First-principles data

Formula & Symmetry & System & Functional & Remark & Equilibrium E$_a$ for Hf-vacancy-assisted diffusion from the ground-state site, Hf-rich [eV] & Equilibrium activation energy Q for diffusion via Hf vacancies in the N-rich limit, measured from its lowest-energy site [eV] \\
\hline
HfN & Fm-3m & tantalum impurity atoms dissolved, chemical potentials bounded by the elemental phases or spontaneous vacancy formation, competing compounds not considered & optB86b-vdW on r2SCAN geometries & the same calculation in r2SCAN missed its lab check & 6.25 & 4.59 \\